Calculated properties

## BaGaSbO5 (C2/c)
DFT-HSE06 results
computed minimum direct band gap: 3.76 eV
computed Eg (with SOC): 3.73 eV
computed SOC-corrected minimum direct gap: 3.76 eV

## TaP4S4Cl5 (P-1)
DFT-HSE06 results
computed minimum direct band gap: 2.54 eV
computed Eg (with SOC): 2.47 eV
computed SOC-corrected minimum direct gap: 2.47 eV

## Ni3TiSe2S2 (Cmm2)
DFT-HSE06 results
computed minimum direct band gap: 1.36 eV

## CaMo2O4 (Cm)
DFT-HSE06 results
computed minimum direct band gap: 2.53 eV

## Rb3Ge2Br7 (P2_1/c)
DFT-HSE06 results
computed minimum direct band gap: 3.69 eV
computed Eg (with SOC): 3.58 eV

## weberite-type Nd3NbO7 (Cmcm)
DFT-HSE06 results
remark: 4f levels left out
computed minimum direct band gap: 4.32 eV

## Au2F5 (C2/c)
DFT-HSE06 results
computed minimum direct band gap: 0.83 eV

## RbPbBr2Cl (I4/mcm)
DFT-HSE06 results
computed minimum direct band gap: 2.82 eV
computed Eg (with SOC): 1.67 eV
computed SOC-corrected minimum direct gap: 1.67 eV